Calculated properties

Calculations on monoclinic Cl2Cs2F4Pa (#12) with hybrid DFT (HSE06) yield a calculated min. direct gap of 3.59 eV.